Simulation summary

compound, system, method, remark, result
SiHCl3* → SiHCl2* + Cl* on Co/Si-terminated CoSi(100) with 1.9 EtCp/nm² preadsorbed, periodic surface cell of 1.56 square nanometres, optB88-vdW//rev-vdW-DF2, the same calculation in rev-vdW-DF2 missed its lab check on clean surfaces' barriers; DFT didn't follow the whole path, reverse activation barrier from the separately adsorbed products 1.35 eV
H abstraction from CH3CH2I* forming CH3CHI* and H* on Ir(111) functionalized with 3.1 acac per nm², "1.61 nm² cell, acac: acetylacetonate", optB88-vdW//rev-vdW-DF2, "the same calculation in rev-vdW-DF2 missed its lab check on clean surfaces' barriers; the layer rearranges into a higher form than its reference, and a lower one may exist; the layer rearranges into a lower form than its reference; the layer has a lower arrangement that the search missed; the search may have missed a lower arrangement of the layer", reverse activation barrier from the separately adsorbed products 1.22 eV
*CH3OH → *CH3O + *H on Mo(321) predosed with fluorine to 10.8 atoms nm⁻², periodic surface cell of 1.11 square nanometres, RPBE//rev-vdW-DF2, -, "reverse activation barrier from the separately adsorbed products 1.25 eV; energy of the transition state less that on the clean surface, both relative to the gas 0.94 eV"
HCOOH(a) → HCO(a) + OH(a) on Ru(10-15) precovered with 5.9 × 10¹⁴ C2H5/cm², periodic surface cell of 1.35 square nanometres, r2SCAN+rVV10//rev-vdW-DF2, "the same calculation in rev-vdW-DF2 missed its lab check on clean surfaces' barriers; the layer rearranges into a higher form than its reference, and a lower one may exist; the layer rearranges into a lower form than its reference; the layer has a lower arrangement that the search missed; the barrier may be too high, as the path starts above the reactants' lowest state; the search may have missed a lower arrangement of the layer", reverse activation barrier from the separately adsorbed products 1.50 eV
the reaction SiH2Cl2* → SiHCl2* + H* on Si-terminated IrSi(011) (axes b < a < c) precovered with 19.1 Ir per nm², 1.57 nm² cell, RPBE//rev-vdW-DF2, an adsorbed state may be short-lived; the saddle is mainly another motion than the bond's breaking, reverse activation barrier from the separately adsorbed products 2.04 eV
the reaction SiHCl3* → SiHCl2* + Cl* on Ni/Si-terminated NiSi(111) precovered with 8.6 CO per nm², 1.16 nm² cell, RPBE//rev-vdW-DF2, "the surface itself rearranges; the layer rearranges into a higher form than its reference, and a lower one may exist; the barrier may be too high, as the path starts above the reactants' lowest state; further bonds break past the saddle", reverse activation barrier from the separately adsorbed products 2.51 eV
the reaction SiHCl3* → SiHCl2* + Cl* on Si-terminated NbSi2(10-12) precovered with 3.9 N(CH3)2 per nm², 1.53 nm² cell, optB88-vdW//rev-vdW-DF2, "the same calculation in rev-vdW-DF2 missed its lab check on clean surfaces' barriers; the surface itself rearranges; the layer rearranges into a higher form than its reference, and a lower one may exist; the barrier may be too low, as DFT didn't follow the whole path", reverse activation barrier from the separately adsorbed products 1.52 eV
"Ni(CO)4(ads) → Ni(CO)3(ads) + CO(ads) on NiAl(110) (Al/Ni termination, Al precoverage 12.8 nm⁻²)", periodic surface cell of 0.94 square nanometres, rev-vdW-DF2, this method missed its lab check on clean surfaces' barriers; the surface itself rearranges; the saddle has no imaginary mode on a rigid slab, reverse activation barrier from the separately adsorbed products 0.90 eV
reaction SiH2Cl2* → SiH2Cl* + Cl* on Si-terminated MnP-type RhSi(011) (axes b < a < c) precovered with 8.8 Cl per nm², periodic surface cell of 1.58 square nanometres, r2SCAN+rVV10//rev-vdW-DF2, "the same calculation in rev-vdW-DF2 missed its lab check on clean surfaces' barriers; the layer rearranges into a higher form than its reference, and a lower one may exist; an adsorbed state may be short-lived", reverse activation barrier from the separately adsorbed products 1.94 eV